| Crystal | Symmetry | Functional | Remark | Total magnetic moment per atom [μ_B/atom] |
|---|---|---|---|---|
| RhTaTe4 | Pmn2_1 | r2SCAN+rVV10 | - | 0.00 |
| IrTa | Pmma | DFT-r2SCAN | - | 0.00 |
| NaHgCl3 | Pnma | HSE06+D3 | - | 0.00 |
| ThSbTe | P4/nmm | r2SCAN+rVV10 | - | 0.00 |
| AuPt2Ti | P4/nmm | DFT-r2SCAN | - | 0.00 |
| Ni4HoSb2 | P4_2/mnm | DFT-r2SCAN | 4f moments left out | 0.00 |
| RhOF | Pmmn | r2SCAN+D4 | - | 0.00 |
| BaMn2Al9 | P6/mmm | DFT-r2SCAN | - | 0.32 |
| Cu4RhLa | Cmmm | DFT-r2SCAN | - | 0.00 |
| CrUO9Se | P-1 | r2SCAN+rVV10 | - | 0.00 |
| Ag3Na2RbSb2 | R-3m | r2SCAN+rVV10 | - | 0.00 |
| PbAgY | P-62m | DFT-r2SCAN | - | 0.00 |